PBEsol on HSE06 geometries gives Cr replacing Hf (CrHf) in baddeleyite-type hafnium oxide (charge +2, spin 1, about C1 symmetry, nucleus: Hf with 7 O at 2.03 to 2.24 Å, 3.08 Å from the atom with the most spin) (remark: a lower, rearranged state exists; not a gapped ground state in this method) an atomic spin population (Voronoi partitioning) of 0.008 electrons.

r2SCAN on HSE06 geometries predicts that an In–B defect pair (InSi–BSi) in c-silicon (charge -1, spin 1/2, about C3v symmetry, nucleus: Si with 4 Si at 2.36 Å, 5.69 Å from the atom with the most spin, mean of 3 alike) has an atomic spin population (Voronoi partitioning) of 0.013 electrons.

DFT-HSE06 gives interstitial H in zinc-blende GaP (space group F-43m) (charge 0, spin 1/2, about C3v symmetry, nucleus: Ga with 4 P at 2.36 Å, 3.87 Å from the atom with the most spin, mean of 3 alike) (remark: this charge is never the stable one) an atomic spin population (Voronoi partitioning) of 0.015 electrons, an integrated s spin density inside the atomic PAW sphere of 0.004 electrons, a site-projected net spin of p character (PAW sphere) of 0.007 electrons and a d contribution to the site's PAW-sphere spin magnetisation of 0.003 electrons.

PBEsol on HSE06 geometries predicts that a Ge–F defect pair (GeSi–FO) in low quartz (silica) (charge 0, spin 1/2, about C1 symmetry, nucleus: F with 1 Si at 1.58 Å, part of the defect, 2.93 Å from the atom with the most spin) has an atomic spin population (Voronoi partitioning) of 0.001 electrons.

r2SCAN on HSE06 geometries predicts that a vacancy–P defect pair (VSi–PGe) in zinc-blende Si0.5Ge0.5 (an ordered alloy, charge 0, spin 1/2, about Cs symmetry, nucleus: P with 3 Si at 2.30 Å, part of the defect, 3.86 Å from the atom with the most spin) has an atomic spin population (Voronoi partitioning) of 0.010 electrons.

DFT-HSE06 gives Hf replacing Si (HfSi) in beta-silicon nitride (space group P63/m) (charge -1, spin 1/2, about Cs symmetry, nucleus: Si with 4 N at 1.67 to 1.77 Å, 2.95 Å from the atom with the most spin) an atomic spin population (Voronoi partitioning) of 0.011 electrons, an integrated s spin density inside the atomic PAW sphere of 0.002 electrons, a site-projected net spin of p character (PAW sphere) of 0.001 electrons and a d contribution to the site's PAW-sphere spin magnetisation of 0.004 electrons.

DFT-HSE06 gives a vacancy–B defect pair (VGa–BGa) in wurtzite gallium nitride (space group P63mc) (charge -2, spin 1/2, about C1 symmetry, nucleus: Ga with 4 N at 1.93 to 2.00 Å, 2.0 Å from the atom with the most spin) an atomic spin population (Voronoi partitioning) of -0.005 electrons, an integrated s spin density inside the atomic PAW sphere of -0.005 electrons, a site-projected net spin of p character (PAW sphere) of -0.011 electrons and a d contribution to the site's PAW-sphere spin magnetisation of 0.008 electrons.

DFT-HSE06 predicts that Mg on Si's site in 4H-SiC (space group P63mc) (4H polytype, charge 0, spin 1, on the quasi-cubic site of Si, about Cs symmetry, nucleus: Si with 4 C at 1.85 to 1.90 Å, 3.76 Å from the atom with the most spin, mean of 2 alike) has an atomic spin population (Voronoi partitioning) of 0.004 electrons, an integrated s spin density inside the atomic PAW sphere of -0.003 electrons, a site-projected net spin of p character (PAW sphere) of -0.001 electrons and a d contribution to the site's PAW-sphere spin magnetisation of 0.009 electrons.